Task: estimate the DD-r²SCAN result for In on Hf's site in monoclinic HfO2 (P21/c) (net spin 1 μB at charge 0 and 0 μB at charge -1) (remark: the same atoms are lower as another defect; the host also self-traps holes; such values missed their lab check).
Answer: vertical photoionization energy (hole release from charge 0) 2.53 eV

Q: What does DD-r²SCAN give for the H_i-P_Si associate in 4H-SiC (on the quasi-cubic site of Si, net spin 0 μB at charge +2 and 1 μB at charge +1, in a metastable form at charge +1) (remark: one charge is never the lowest (negative U); it has rearranged away from the named sites; the pair isn't bound at some charges; such values missed their lab check)?
A: The vertical photoionization energy (electron release from charge +1) is 2.03 eV and the vertical emission energy if radiative (hole capture at charge +1) is 1.47 eV.

Task: estimate the HSE06 hybrid DFT result for the point defect Ru_Zr in monoclinic ZrO2 (net spin 1 μB at charge -3 and 0 μB at charge -4, in a metastable form at charge -3) (remark: one charge is never the lowest (negative U); a lower electronic state was found; such energies were too low in their lab check).
Answer: vertical photoionization energy (electron release from charge -4) 2.30 eV

Task: estimate the HSE06 hybrid DFT result for the H_i-Ga_Si associate in quartz (SiO2) (P3221, No. 154) (net spin 1 μB at charge -1 and 0 μB at charge -2, in a metastable form at charge -1) (remark: one charge is never the lowest (negative U); the pair isn't bound at some charges; such energies were too low in their lab check).
Answer: vertical photoionization energy (electron release from charge -2) 4.57 eV and vertical emission energy if radiative (hole capture at charge -2) 3.25 eV

Task: estimate the HISS result for the point defect Ti_i in beta-Si3N4 (net spin 2 μB at charge 0 and 1 μB at charge -1, in a metastable form at charge -1) (remark: one charge is never the lowest (negative U); such values missed their lab check).
Answer: vertical photoionization energy (electron release from charge -1) 0.86 eV and vertical emission energy if radiative (hole capture at charge -1) 5.76 eV

Q: What does HSE06 hybrid DFT give for the C_i-Ga_Si associate in diamond cubic Si (net spin 0 μB at charge +1 and 1 μB at charge 0, in a metastable form at charge 0) (remark: it has rearranged away from the named sites; such energies were too low in their lab check)?
A: The vertical photoionization energy (electron release from charge 0) is 0.69 eV and the vertical emission energy if radiative (hole capture at charge 0) is 0.45 eV.

Q: What does HISS give for the H_i-V_O associate in monoclinic Ga1 In1 O4 Zn1 (P2/m, No. 10) (with its cations ordered, on the O site with 1 Ga + 3 In neighbours at a mean 2.15 Å, net spin 0 μB at charge +3 and 1 μB at charge +2, in a metastable form at charge +2) (remark: one charge is never the lowest (negative U); the pair isn't bound at some charges; an unsure charge correction; such values missed their lab check)?
A: The vertical photoionization energy (electron release from charge +2) is 1.80 eV and the vertical emission energy if radiative (hole capture at charge +2) is 2.24 eV.

Task: estimate the DD-r²SCAN result for the point defect Ag_Ga in beta-Ga2O3 (on the Ga site with 6 O neighbours at a mean 2.00 Å, net spin 0 μB at charge +2 and 1 μB at charge +1) (remark: a lower electronic state was found; the host also self-traps holes; such values missed their lab check).
Answer: vertical photoionization energy (hole release from charge +2) 1.86 eV

Q: What does r2SCAN meta-GGA give for the point defect N_i in B4 ZnO (net spin 2 μB at charge +1 and 1 μB at charge 0) (remark: such energies were too low in their lab check)?
A: The vertical photoionization energy (electron release from charge 0) is 1.01 eV and the vertical emission energy if radiative (hole capture at charge 0) is 0.25 eV.

Task: estimate the r2SCAN meta-GGA result for Nb on Ga's site in wurtzite GaN (P63mc) (net spin 0 μB at charge +2 and 1 μB at charge +1) (remark: such energies were too low in their lab check).
Answer: vertical photoionization energy (electron release from charge +1) 1.07 eV and vertical emission energy if radiative (hole capture at charge +1) 1.29 eV